DFT results

half-Heusler ZrNiBi; HISS; near-Fermi-level density of states (DOS, window half-width ≈ 0.4 eV) 0.472 states/eV per atom
Li2PtAl [F-43m], neutral Li_Pt defect, 64-atom cell; HSE03; near-Fermi-level density of states (DOS, window half-width ≈ 0.4 eV) 0.315 states/eV per atom